DFT results

- ScPt₇ [Fm-3m]: MVS calculated bandgap 0.00 eV
- La2AgAs2O [C2/m], on the lattice of La2AgP2O: HSE06 hybrid DFT calculated bandgap 0.58 eV